Calculated properties

| compound | space group | method | result |
|---|---|---|---|
| MgZr5N6 | C2/m | r2SCAN meta-GGA | main component Vzz of the EFG tensor at Mg -0.15 ×10²¹ V/m²; EFG asymmetry parameter η at the Mg site 0.25; Mg quadrupolar coupling constant CQ (absolute value) 0.719 MHz; highest nuclear quadrupole resonance frequency of magnesium 0.213 MHz |
| La₂ScPt₄Al₃ | P4̄m2 | r2SCAN meta-GGA | L* (CIELAB colour) 75; colour parameter a* 1; CIELAB b* 6; C* (CIELAB color) 6 |